Calculated properties

amorphous phase of InGaZnO4 (3 K/ps quench), O atom (bonded to 2 In, 1 Ga and 1 Zn; 3.20 Å from the defect) at interstitial H (charge -1; as H on metal; nearest metals In at 1.9 Å, Zn at 1.9 Å, Zn at 2.5 Å, In at 3.2 Å and In at 3.3 Å)
functional: r²SCAN
remark: such values missed their lab check; a learned potential made the glass; usually not the lowest form at this charge; includes a lasting rearrangement of the glass
quadrupole coupling C_Q of ¹⁷O: 1.31 MHz
field-gradient asymmetry η: 0.34

a-In–Ga–Zn–O with cation ratio In:Ga:Zn = 1:1:2, O atom (bonded to 1 In and 3 Zn; 2.71 Å from the defect) at interstitial H (charge -1; as H on metal; nearest metals Zn at 1.7 Å, In at 2.1 Å, Zn at 2.3 Å, Ga at 2.6 Å and In at 3.2 Å)
functional: LAK on r²SCAN geometries
remark: such values missed their lab check; a learned potential made the glass; usually not the lowest form at this charge
quadrupole coupling C_Q of ¹⁷O: -2.69 MHz

amorphous gallium-zinc oxide (1:1 Ga:Zn), O atom (of a hydroxyl; neighbours Ga at 1.87 Å (which has 4 O), Ga at 2.06 Å (5 O); H at 0.972 Å; 0.97 Å from the defect) at interstitial H (charge +1; as a hydroxyl; nearest metals Ga at 2.4 Å, Ga at 2.4 Å, Ga at 2.9 Å, Ga at 3.1 Å and Ga at 3.7 Å)
functional: HSE06 on r²SCAN geometries
remark: such values missed their lab check; a learned potential made the glass
quadrupole coupling C_Q of ¹⁷O: 7.39 MHz
field-gradient asymmetry η: 0.67